- lanthanum cobalt oxide (LaCoO3) [Pnma], (001) slab, 10.8 Å thick film: HSE06 valence band maximum below the vacuum level 6.26 eV
- ordered Ba0.5Sr1.5Zn [P4mm]: PET-OMat-S (machine-learned potential) atomic volume 39.2 Å³/atom
- LiH2N, Ni on the Li site (Ni_{Li}) in a sheet, 8.33% Ni doping: PBEsol net spin magnetization integrated over the cell 1 μ_B, maximum local spin moment 0.743 μ_B
- Ba-Rh-Pt-In compound BaRhPtIn2 [P4/nmm], neutral vacant Pt site (Va_{Pt}), supercell size: 30 atoms, reference: pure elements: r²SCAN defect formation enthalpy ΔHf 1.86 eV